Calculated properties

We ran PBEsol on θ-aluminum(III) oxide (#12) (-1.5% uniaxial strain along [010]) and found that its strain-induced change in total energy is 2.345 meV/atom and its uniaxial stress σ (positive in tension) is -5.377 GPa.

We ran PET-OMat-S (machine-learned potential) on Cu$_2$MnPt (#139) (+4.5% uniaxial strain along [110]) and found that its strain-induced change in total energy is 11.69 meV/atom and its uniaxial stress σ (positive in tension) is 5.705 GPa.

When AgW$_5$ (#65) is calculated with HISS, the θ$_D$ from the mean sound velocity is 310.9 K.

When CsIO$_4$ (#216) is calculated with r2SCAN, the CBM effective mass is 0.65 mₑ.